Computed values

Crystal	Space group	Case	Method	Remark	Result
SrAgZnSi2	I-4m2	-	hybrid DFT (HSE06)	-	volume per atom 19.8 A^3/atom
IrRh$_{7}$	Fm-3m	-	HSE03	-	D(E) averaged from about 0.2 eV below to about 0.2 eV above E$_{F}$ 0.989 states/eV per atom
ordered Ga$_{1.5}$Al$_{0.5}$NSb	P3m1	-	DFT-PBEsol	doubtful: it relaxed to a cell whose proportions differ from the given one's by over 8%	formation energy -0.32 eV per atom
ordered Sr$_{0.5}$Ca$_{0.5}$PdO$_{3}$	Amm2	-	hybrid DFT (HSE06)	-	lowest zone-center optical phonon frequency (negative if imaginary) 124.0 cm-1
beryllium sulfide	P4$_{2}$/mnm	-	DFT (LDA)	-	volume per atom 14.5 A^3/atom
Ni$_{4}$Sb$_{4}$Ti$_{2}$Zr	I-42m	-	WC	-	calculated E$_{g}$ 0.70 eV
ordered Mg$_{2}$PdSn$_{0.5}$Ge$_{0.5}$	P-6m2	-	OFR2	-	calculated E$_{g}$ 0.00 eV
Co$_{4}$Si$_{4}$TaZr	Cmmm	-1.6% biaxial strain in the (001) plane	DFT-PBEsol	-	lowest zone-center optical phonon frequency (negative if imaginary) 101.0 cm-1
AlBeGaTe$_{4}$	I-4	-	GW (G0W0 from PBEsol)	-	calculated lowest direct band-gap energy E$_{dir}$ 2.432 eV
BiLiRb$_{2}$	Cmcm	-	hybrid DFT (HSE06)	without LO-TO splitting	ω$_{max}$(Γ) 410 cm-1
BeSeTeZn	R3m	-	DFT-PBEsol	without LO-TO splitting	ω$_{max}$(Γ) 515 cm-1
Cd2HgMgSSe3	Pm	-	DFT (r2SCAN)	-	direction-averaged hole mass m$_{h}$ (harmonic mean) 0.310 m_0; Γ-point frequency of the computational cell's topmost phonon branch 315.6 cm-1; ΔH$_{mix}$ relative to Cd$_{3}$MgSSe$_{3}$ (Pm) and Hg$_{3}$MgSSe$_{3}$ (Pm) 2.993 meV atom⁻¹
ordered Cd$_{0.25}$Mg$_{0.75}$Se$_{0.25}$Te$_{0.75}$	R3m	at 2 GPa	r2SCAN+D3(BJ)	without LO-TO splitting	ω$_{max}$(Γ) 329 cm-1
AlKO$_{4}$Si	I-4	+3.6% biaxial strain in the (110) plane	DFT-PBEsol	-	low-frequency dielectric constant 6.6
BaFeO$_{6}$SrTa	F-43m	-	DFT (r2SCAN)	not the ground state; doubtful	m$_{e}$* 0.76 m_0
Cd$_{7}$S$_{6}$Se	R3m	-	DFT (r2SCAN)	-	lattice parameter along the a axis 4.181 Å; length of lattice vector c 71.74 Å; crystal density 4.854 g cm⁻³; mean nearest-neighbour distance 2.551 Å